r2SCAN+rVV10 with HSE06 band edges run on MgCdSn2As4 (I-4, No. 82), Mg_Sn center, Wyckoff site 2b, x = 0, y = 0, z = 0.5 (remark: further charges may be stable) finished: transition level above valence band (0/-1) = 0.04 eV, transition level below conduction band (0/-1) = 0.80 eV, transition level above valence band (-1/-2) = 0.30 eV, transition level below conduction band (-1/-2) = 0.54 eV